Simulation summary

Compound & System & Functional & Remark & Mean cation–anion relative polar displacement along the plane normal in the bulk [Å] \\
\hline
shorted metal/Al$_{0.86}$Sc$_{0.14}$N/metal structure ((0001)-oriented wurtzite film, Co(0001) electrodes) & monodomain film with 8 cation planes and abrupt contacts, chemically ordered with the minority cation in zigzag chains, lattice mismatch taken up by straining the hcp Co & r2SCAN+rVV10 & not checked against measurements & 0.56 \\
wurtzite-phase Al$_{0.67}$Sc$_{0.33}$N(0001) layer between two platinum (111) contacts held at the same potential & 8 cation planes thick, ordered alloy with zigzag chains of the rarer cation, fcc Pt strained to fit the film, single domain, with 1/3 F added for each outermost cation at its top interface, polarized away from the top interface & r2SCAN+rVV10 & not checked against measurements & 0.50 \\
TaN/o-Hf$_{0.5}$Zr$_{0.5}$O$_2$/TaN stack in short circuit ((001)-oriented Pca2_1 film, Ta-terminated (111) electrodes) & 8-cation-plane film, ordered alloy, TaN (rock salt) strained in-plane to the film, abrupt interfaces, single domain, P referenced to cubic fluorite, top interface short of 1/2 O per outermost cation, P pointing away from the top interface & r2SCAN+rVV10 & not checked against measurements & 0.29 \\
short-circuited WN/wz-Al$_{0.86}$B$_{0.14}$N/WN heterostructure (N-terminated electrodes, all layers (0001)-oriented) & 8 cation layers thick, ordered alloy with zigzag minority-cation chains, NiAs-type WN strained to match the film, abrupt interfaces, single domain & r2SCAN+rVV10 & not checked against measurements & 0.56 \\
wurtzite-phase Al$_{0.67}$Sc$_{0.33}$N (0001) layer between two grounded Ti-terminated TiN (111) contacts & 8 cation planes, ordered alloy, zigzag minority-cation chains, rock-salt TiN matched to film, abrupt, single domain, Nb-for-metal swap in the first electrode plane at the top interface, polarized toward the top interface & r2SCAN+rVV10 & not checked against measurements & 0.50 \\
wurtzite ZnO(0001) thin film sandwiched between MoSi$_2$(110) electrodes under short-circuit conditions & 8 cation planes, tetragonal MoSi$_2$ under the strain needed to match the film, sharp single-domain model & r2SCAN+rVV10 & not checked against measurements & 0.63 \\
ferroelectric t-PbTiO$_3$(001) (P4mm) between (001)-oriented silver plates with no voltage across them & 16 cation planes thick, TiO$_2$ bottom and PbO top terminations, fcc Ag coherently strained to the film, atomically sharp monodomain model, upward polarization (toward the top interface) & r2SCAN+rVV10 & not checked against measurements & 0.41 \\